Calculated properties

- ordered Ta0.5Nb1.5Ni [Fmm2]: r²SCAN mean interatomic distance between niobium and its 15 nearest neighbouring atoms 2.988 Å